{"compound": "AuAlTe2", "space_group": "I-42d", "system": "temperature: 600, bands: hse06, carriers: holes, doping: 19", "method": "AMSET without the carriers' screening of phonons (r2SCAN's bands fitted to HSE06's, with spin-orbit coupling)", "AMSET-calculated hole mobility μ_h at 600 K [cm²/Vs]": 41, "AMSET hole mobility along the second-best axis at 600 K [cm²/Vs]": 36, "Fröhlich scattering fraction for holes in the impurity-free crystal at 600 K [%]": 96, "inverse hole lifetime due to polar phonons in the impurity-free crystal at 600 K [per ps]": 87.1, "hole mobility at p = 10¹⁹ cm⁻³ and 600 K (AMSET) [cm²/Vs]": 34, "AMSET electrical conductivity at 600 K for a hole concentration of 10¹⁹ cm⁻³ [S/cm]": 54}
{"compound": "Ga2Te5", "space_group": "P4/nnc", "system": "temperature: 600, bands: hse06, carriers: holes, doping: 19", "method": "AMSET without the carriers' screening of phonons (r2SCAN's bands fitted to HSE06's, with spin-orbit coupling)", "AMSET-calculated hole mobility μ_h at 600 K [cm²/Vs]": 17, "AMSET hole mobility along the second-best axis at 600 K [cm²/Vs]": 21, "Fröhlich scattering fraction for holes in the impurity-free crystal at 600 K [%]": 89, "inverse hole lifetime due to polar phonons in the impurity-free crystal at 600 K [per ps]": 154.5, "hole mobility at p = 10¹⁹ cm⁻³ and 600 K (AMSET) [cm²/Vs]": 15, "AMSET electrical conductivity at 600 K for a hole concentration of 10¹⁹ cm⁻³ [S/cm]": 24}
{"compound": "Sc3Au3Sb4", "space_group": "I-43d", "system": "temperature: 600, bands: hse06, carriers: holes, doping: 19", "method": "AMSET without the carriers' screening of phonons (r2SCAN's bands fitted to HSE06's, with spin-orbit coupling)", "AMSET-calculated hole mobility μ_h at 600 K [cm²/Vs]": 22, "AMSET hole mobility along the second-best axis at 600 K [cm²/Vs]": 22, "Fröhlich scattering fraction for holes in the impurity-free crystal at 600 K [%]": 80, "inverse hole lifetime due to polar phonons in the impurity-free crystal at 600 K [per ps]": 39.8, "hole mobility at p = 10¹⁹ cm⁻³ and 600 K (AMSET) [cm²/Vs]": 19, "AMSET electrical conductivity at 600 K for a hole concentration of 10¹⁹ cm⁻³ [S/cm]": 31}
{"compound": "stannite Cu2ZnSiTe4", "space_group": "I-42m", "system": "temperature: 600, bands: hse06, carriers: holes, doping: 19", "method": "AMSET without the carriers' screening of phonons (r2SCAN's bands fitted to HSE06's, with spin-orbit coupling)", "AMSET-calculated hole mobility μ_h at 600 K [cm²/Vs]": 122, "AMSET hole mobility along the second-best axis at 600 K [cm²/Vs]": 118, "Fröhlich scattering fraction for holes in the impurity-free crystal at 600 K [%]": 91, "inverse hole lifetime due to polar phonons in the impurity-free crystal at 600 K [per ps]": 29.1, "hole mobility at p = 10¹⁹ cm⁻³ and 600 K (AMSET) [cm²/Vs]": 87, "AMSET electrical conductivity at 600 K for a hole concentration of 10¹⁹ cm⁻³ [S/cm]": 139}
{"compound": "In2SiTe", "space_group": "I-42d", "system": "temperature: 600, bands: hse06, carriers: holes, doping: 19", "method": "AMSET without the carriers' screening of phonons (r2SCAN's bands fitted to HSE06's, with spin-orbit coupling)", "AMSET-calculated hole mobility μ_h at 600 K [cm²/Vs]": 66, "AMSET hole mobility along the second-best axis at 600 K [cm²/Vs]": 69, "Fröhlich scattering fraction for holes in the impurity-free crystal at 600 K [%]": 92, "inverse hole lifetime due to polar phonons in the impurity-free crystal at 600 K [per ps]": 51.3, "hole mobility at p = 10¹⁹ cm⁻³ and 600 K (AMSET) [cm²/Vs]": 53, "AMSET electrical conductivity at 600 K for a hole concentration of 10¹⁹ cm⁻³ [S/cm]": 85}
{"compound": "Zn2AuInTe4", "space_group": "I-4", "system": "temperature: 600, bands: hse06, carriers: holes, doping: 19", "method": "AMSET without the carriers' screening of phonons (r2SCAN's bands fitted to HSE06's, with spin-orbit coupling)", "AMSET-calculated hole mobility μ_h at 600 K [cm²/Vs]": 55, "AMSET hole mobility along the second-best axis at 600 K [cm²/Vs]": 51, "Fröhlich scattering fraction for holes in the impurity-free crystal at 600 K [%]": 93, "inverse hole lifetime due to polar phonons in the impurity-free crystal at 600 K [per ps]": 63.4, "hole mobility at p = 10¹⁹ cm⁻³ and 600 K (AMSET) [cm²/Vs]": 45, "AMSET electrical conductivity at 600 K for a hole concentration of 10¹⁹ cm⁻³ [S/cm]": 73}
{"compound": "CdSeS", "space_group": "P213", "system": "temperature: 600, bands: hse06, carriers: holes, doping: 19", "method": "AMSET without the carriers' screening of phonons (r2SCAN's bands fitted to HSE06's, with spin-orbit coupling)", "AMSET-calculated hole mobility μ_h at 600 K [cm²/Vs]": 17, "AMSET hole mobility along the second-best axis at 600 K [cm²/Vs]": 17, "Fröhlich scattering fraction for holes in the impurity-free crystal at 600 K [%]": 98, "inverse hole lifetime due to polar phonons in the impurity-free crystal at 600 K [per ps]": 192.7, "hole mobility at p = 10¹⁹ cm⁻³ and 600 K (AMSET) [cm²/Vs]": 16, "AMSET electrical conductivity at 600 K for a hole concentration of 10¹⁹ cm⁻³ [S/cm]": 25}
{"compound": "O1-NiO2", "method": "AMSET without the carriers' screening of phonons (r2SCAN's bands fitted to HSE06's, with spin-orbit coupling)", "AMSET-calculated hole mobility μ_h at 600 K [cm²/Vs]": 11, "p-type PF_max (AMSET, 600 K) [μW/(cm K²)]": 33.4, "AMSET thermopower at 600 K for 10¹⁹ cm⁻³ hole doping [μV K⁻¹]": 592, "p-type zT_max at 600 K for an assumed κ_lat": 1.18, "AMSET hole mobility along the second-best axis at 600 K [cm²/Vs]": 10, "inverse hole lifetime due to polar phonons in the impurity-free crystal at 600 K [per ps]": 42.7}
{"compound": "BaSn7S8", "space_group": "Cm", "system": "temperature: 600, bands: hse06, carriers: holes, doping: 19", "method": "AMSET without the carriers' screening of phonons (r2SCAN's bands fitted to HSE06's, with spin-orbit coupling)", "AMSET-calculated hole mobility μ_h at 600 K [cm²/Vs]": 12, "AMSET hole mobility along the second-best axis at 600 K [cm²/Vs]": 14, "Fröhlich scattering fraction for holes in the impurity-free crystal at 600 K [%]": 93, "inverse hole lifetime due to polar phonons in the impurity-free crystal at 600 K [per ps]": 196.5, "hole mobility at p = 10¹⁹ cm⁻³ and 600 K (AMSET) [cm²/Vs]": 11, "AMSET electrical conductivity at 600 K for a hole concentration of 10¹⁹ cm⁻³ [S/cm]": 18}
{"compound": "CuAu3Ga2Al2Te8", "space_group": "P2", "method": "AMSET without the carriers' screening of phonons (r2SCAN's bands fitted to HSE06's, with spin-orbit coupling)", "AMSET-calculated hole mobility μ_h at 600 K [cm²/Vs]": 12, "p-type PF_max (AMSET, 600 K) [μW/(cm K²)]": 14.3, "AMSET thermopower at 600 K for 10¹⁹ cm⁻³ hole doping [μV K⁻¹]": 481, "p-type zT_max at 600 K for an assumed κ_lat": 0.62, "AMSET hole mobility along the second-best axis at 600 K [cm²/Vs]": 9, "inverse hole lifetime due to polar phonons in the impurity-free crystal at 600 K [per ps]": 103.2}
{"compound": "Tl3GeTe3", "space_group": "R-3", "system": "temperature: 600, bands: hse06, carriers: holes, doping: 19", "method": "AMSET without the carriers' screening of phonons (r2SCAN's bands fitted to HSE06's, with spin-orbit coupling)", "AMSET-calculated hole mobility μ_h at 600 K [cm²/Vs]": 8, "AMSET hole mobility along the second-best axis at 600 K [cm²/Vs]": 6, "Fröhlich scattering fraction for holes in the impurity-free crystal at 600 K [%]": 91, "inverse hole lifetime due to polar phonons in the impurity-free crystal at 600 K [per ps]": 196.7, "hole mobility at p = 10¹⁹ cm⁻³ and 600 K (AMSET) [cm²/Vs]": 8, "AMSET electrical conductivity at 600 K for a hole concentration of 10¹⁹ cm⁻³ [S/cm]": 12}
{"compound": "Lu3Cu3Sb4", "space_group": "I-43d", "system": "temperature: 600, bands: hse06, carriers: holes, doping: 19", "method": "AMSET without the carriers' screening of phonons (r2SCAN's bands fitted to HSE06's, with spin-orbit coupling)", "AMSET-calculated hole mobility μ_h at 600 K [cm²/Vs]": 55, "AMSET hole mobility along the second-best axis at 600 K [cm²/Vs]": 55, "Fröhlich scattering fraction for holes in the impurity-free crystal at 600 K [%]": 95, "inverse hole lifetime due to polar phonons in the impurity-free crystal at 600 K [per ps]": 39.9, "hole mobility at p = 10¹⁹ cm⁻³ and 600 K (AMSET) [cm²/Vs]": 49, "AMSET electrical conductivity at 600 K for a hole concentration of 10¹⁹ cm⁻³ [S/cm]": 78}
{"compound": "PbAl2Te4", "space_group": "Pccn", "system": "temperature: 600, bands: hse06, carriers: holes, doping: 19", "method": "AMSET without the carriers' screening of phonons (r2SCAN's bands fitted to HSE06's, with spin-orbit coupling)", "AMSET-calculated hole mobility μ_h at 600 K [cm²/Vs]": 1, "AMSET hole mobility along the second-best axis at 600 K [cm²/Vs]": 2, "Fröhlich scattering fraction for holes in the impurity-free crystal at 600 K [%]": 96, "inverse hole lifetime due to polar phonons in the impurity-free crystal at 600 K [per ps]": 639.2, "hole mobility at p = 10¹⁹ cm⁻³ and 600 K (AMSET) [cm²/Vs]": 1, "AMSET electrical conductivity at 600 K for a hole concentration of 10¹⁹ cm⁻³ [S/cm]": 2}
{"compound": "Au3TaTe4", "space_group": "P-43m", "system": "temperature: 600, bands: hse06, carriers: holes, doping: 19", "method": "AMSET without the carriers' screening of phonons (r2SCAN's bands fitted to HSE06's, with spin-orbit coupling)", "AMSET-calculated hole mobility μ_h at 600 K [cm²/Vs]": 122, "AMSET hole mobility along the second-best axis at 600 K [cm²/Vs]": 122, "Fröhlich scattering fraction for holes in the impurity-free crystal at 600 K [%]": 92, "inverse hole lifetime due to polar phonons in the impurity-free crystal at 600 K [per ps]": 33.8, "hole mobility at p = 10¹⁹ cm⁻³ and 600 K (AMSET) [cm²/Vs]": 89, "AMSET electrical conductivity at 600 K for a hole concentration of 10¹⁹ cm⁻³ [S/cm]": 143}